At the DFT (PBE) level, YURh6B2 (space group Fm-3m) shows a mass per unit volume of 10.80 g cm⁻³, an energy above the lowest-energy combination of other phases of 5 meV per atom, a cohesion energy of 6.42 eV atom⁻¹ and a DOS at the Fermi level of 0.95 per eV per atom.
According to r2SCAN+rVV10, AgLuTe2 (space group P-3m1) has a formation enthalpy of -1.0 eV atom⁻¹.
According to r2SCAN+rVV10, RbI2Cl (space group P213) has a net magnetic moment μ of 0.0 μ_B/atom.
At the r2SCAN meta-GGA level, CaTa2C3 (space group P-3m1) shows a volume per atom of 12 Å³/atom.
According to r2SCAN meta-GGA, AgMoO2F4 (space group P-1) has a formation enthalpy of -2.0 eV atom⁻¹.
According to r2SCAN meta-GGA, Y2CuGeBi (space group P63/mmc) has a bulk elastic modulus of 78 GPa.
At the r2SCAN meta-GGA level, Y4ScNi2Bi (space group I4/mcm) (metal: Ca) shows a reduction limit V_red (vs. Ca) of 0.13 V and a theoretical Ca capacity of the first reduction plateau of 102 mAh/g.
At the r2SCAN+D4 level, (PHCl2)(PF3) (space group P1) shows a mass per unit volume of 1.94 g cm⁻³ and an energy above the lowest-energy combination of other phases of 69 meV per atom.
At the r2SCAN meta-GGA level, Ta6Ni8Os8Si7 (space group Fm-3m) shows a volume per atom of 13 Å³/atom.
At the HSE06 hybrid DFT level, AlSi2P5 (space group P21) shows a computed Eg^dir of 1.27 eV.
According to r2SCAN meta-GGA, Li7Ag5Se6 (space group C2) has a volume per atom of 20 Å³/atom.
At the r2SCAN meta-GGA level, LuRh3IrB4 (space group P21/m) shows a volume per atom of 12 Å³/atom.
At the DFT (PBE) level, CaMgNi6C2 (space group Fm-3m) shows a volume per atom of 12 Å³/atom.
According to r2SCAN+rVV10, Ag3Au2SbTe4 (space group Cmc21) has a net magnetic moment μ of 0.0 μ_B/atom.
At the r2SCAN+U+rVV10 level, MoO3·H2O (space group Cm) shows a mass per unit volume of 3.58 g cm⁻³ and an energy above the lowest-energy combination of other phases of 24 meV per atom. Measurements on H2MoO4 (phase not stated) find a density of 3.112 g/cm³.
According to DFT (PBE), Li2Ga2PbSn (space group P63mc) has a volume per atom of 23 Å³/atom.
At the r2SCAN meta-GGA level, TlIO3 (space group R3m) shows a mass per unit volume of 6.79 g cm⁻³, an energy above the lowest-energy combination of other phases of -8 meV per atom and a cohesion energy of 2.93 eV atom⁻¹. In experiments on it, the density is 6.8 g/cm³ (trigonal).
According to r2SCAN+rVV10, LaMn2O5(OH) (space group Cm) has a formation enthalpy of -2.4 eV atom⁻¹.
According to r2SCAN+U, TlBa2MnO5 (space group Ima2) has a computed Eg^dir of 1.13 eV.
According to HSE06 hybrid DFT, K2NaAlF6 (space group Fm-3m) has a computed band gap of 9.7 eV.
At the DFT (PBE) level, Cs2MnTe2 (space group Ibam) shows a formation enthalpy of -0.8 eV atom⁻¹.
At the r2SCAN meta-GGA level, Ba2CuO2F2 (space group I4/mmm) shows a largest atomic magnetic moment of 0.45 μB, a saturation magnetization of 0.00 T, a magnitude of the spin polarization at the Fermi level of 0.0 % and a ferromagnetic stabilization energy relative to the lowest competing magnetic order of -25 meV per magnetic atom.
At the r2SCAN meta-GGA level, RbTiH4 (space group P-4m2) shows a mass per unit volume of 2.68 g cm⁻³, an energy above the lowest-energy combination of other phases of 221 meV per atom and a cohesion energy of 2.60 eV atom⁻¹.
According to r2SCAN meta-GGA, Ge2SiO6 (space group P42/mnm) has a computed band gap of 3.5 eV.